DFT results

At the PBEsol level, Pu substituting for U in USbS in P4/nmm (1 in 8) shows a ΔE_sub of -1.46 eV.
According to r2SCAN, titanium replacing scandium (next to 1 Pd, 4 Rh and 3 Zn) in Sc4Rh2PdZn in #166 (1 out of 16) has a ΔE_sub of 0.62 eV.
According to PET-MAD-S 1.6 (machine-learned potential), Sb substituting for Ru in hcp Ru in P63/mmc (1 in 36) has a ΔE_sub of 0.63 eV.
According to r2SCAN, Bi substituting for Sn in ScPt9Sn2 in P4/mmm (1 in 4) has a ΔE_sub of 1.60 eV.
According to PBEsol, gallium replacing silicon in YRh4Si2 in #136 (1 out of 8) has a ΔE_sub of 1.04 eV.
According to SevenNet-l3i5 (machine-learned potential), I substituting for Te in Pb4SSe2Te in P2/m (1 in 4) has a ΔE_sub of -0.25 eV.
According to r2SCAN+SOC, Na substituting for Sr in SrAg2S2 in P-3m1 (1 in 9) has a ΔE_sub of 3.19 eV.
According to HSE06, selenium replacing arsenic in BeGeAs2 in #122 (1 out of 20) (remark: doubtful: it includes the strain energy of another functional's geometry) has a ΔE_sub of 0.86 eV.
According to r2SCAN, nickel replacing tantalum in D022 TaAl3 (1 out of 9) has a ΔE_sub of 1.20 eV.
According to GAM, cadmium replacing indium (next to 4 As) in In4AlN2As3 in #8 (1 out of 12) has a ΔE_sub of 0.53 eV.
At the r2SCAN level, gallium replacing germanium in ordered Sn0.5Ge0.5O2 in #65 (1 out of 8) shows a ΔE_sub of 1.21 eV.
At the PBEsol level, indium replacing iridium in IrCoGe4 in #123 (1 out of 4) shows a ΔE_sub of 1.91 eV.
According to PET-OMat-S (machine-learned potential), lutetium replacing scandium in Sc3RuGa3Ge2 in #157 (1 out of 9) has a ΔE_sub of -0.01 eV.
At the LDA level, silver replacing zinc (site 3 of 3) in Ti2Zn5Sn in #55 (1 out of 20) (remark: doubtful: it includes the strain energy of another functional's geometry) shows a ΔE_sub of 0.52 eV.
According to PBEsol, tantalum replacing zirconium in ZrW2O8 in #31 (1 out of 4) has a ΔE_sub of 2.56 eV.
At the r2SCAN level, copper replacing gallium in zincblende GaSb (1 out of 16) (remark: doubtful) shows a ΔE_sub of 0.86 eV.
According to r2SCAN, calcium replacing barium in BaZn5 in #63 (1 out of 4) has a ΔE_sub of 0.17 eV.
At the PBEsol level, nickel replacing platinum (6-fold site) in Pt3Se4 in #141 (1 out of 12) shows a ΔE_sub of -0.01 eV.
At the PBEsol level, Al substituting for Mn in MnSe in I-4m2 (1 in 16) shows a ΔE_sub of -0.35 eV.
According to rev-vdW-DF2, tungsten replacing zirconium in HfZr2TiSi8 in #38 (1 out of 8) (remark: doubtful: it includes the strain energy of another functional's geometry) has a ΔE_sub of 2.79 eV.
According to r2SCAN+SOC, lead replacing aluminum in LaPt3Al2 in #191 (1 out of 12) (remark: doubtful: it includes the strain energy of another functional's geometry) has a ΔE_sub of 2.70 eV.
At the HSE06 level, antimony replacing cobalt (6-fold site) in Hf4Co7Ge6 in #229 (1 out of 14) (remark: doubtful: it includes the strain energy of another functional's geometry) shows a ΔE_sub of 4.84 eV.
At the SG4 level, rhenium replacing tantalum in C40 TaSi2 (1 out of 18) (remark: doubtful: it includes the strain energy of another functional's geometry) shows a ΔE_sub of 0.80 eV.
At the HSE06 level, gold replacing zinc in stannite-type Cu2ZnSiTe4 (1 out of 4) (remark: doubtful: it includes the strain energy of another functional's geometry) shows a ΔE_sub of 1.29 eV.